DFT results

Calculations on AgGaSeTe (space group P3m1) with PET-OMat-S (machine-learned potential) yield an E_f of -0.2 eV/atom.